Simulation summary

When an O–Ca defect pair (O_N–Ca_Al) in AlN (charge +1, spin 1/2, about C1 symmetry, nucleus: Al with 4 N at 1.86 to 1.91 Å, 1.91 Å from the atom with the most spin) is calculated with DD-PBE0 on HSE06 geometries (remark: the isotropic part lacks core polarization), the isotropic ²⁷Al hyperfine coupling a is -28.0 MHz and the axial ²⁷Al hyperfine coupling b (A∥ = a + 2b) is 0.88 MHz. We ran HSE06 on an Y–Hf defect pair (Y_Al–Hf_Al) in alpha-Al2O3 (charge 0, spin 1/2, about C3 symmetry, nucleus: Al with 6 O at 1.84 to 2.01 Å, 3.53 Å from the atom with the most spin, mean of 3 alike) (remark: the isotropic part lacks core polarization) and found that its isotropic ²⁷Al hyperfine coupling a is 3.03 MHz and its axial ²⁷Al hyperfine coupling b (A∥ = a + 2b) is 0.50 MHz.